Computed values

At the DFT (LDA) level, Sr2TlInBrCl5 in P1 (remark: doubtful: it includes the strain energy of another functional's geometry) shows an energy of mixing from Sr2TlInBr6 and Sr2TlInCl6 in the R3 structure of 0.450 meV/atom. According to DFT-HSE06, Sr2TlInBr2Cl4 in P1 (remark: doubtful: it includes the strain energy of another functional's geometry) has an energy of mixing from Sr2TlInBr6 and Sr2TlInCl6 in the R3 structure of 1.403 meV/atom.